Calculated properties

We ran r2SCAN+U+rVV10 on Br6MnTl4 [P4/mnc] and found that its largest sphere-integrated spin magnetisation is 4.53 Bohr magnetons, its average spin splitting within 1 eV below the valence band maximum is 0.009 eV, its mean spin splitting ⟨ΔE_s⟩ of the empty bands (lowest 1 eV) is 0.011 eV and its energy of the lowest competing magnetic order relative to the lowest altermagnetic order is 0.1 meV per magnetic atom.

We ran DFT-r2SCAN on CuGaIrMn [F-43m] and found that its largest sphere-integrated spin magnetisation is 3.71 Bohr magnetons.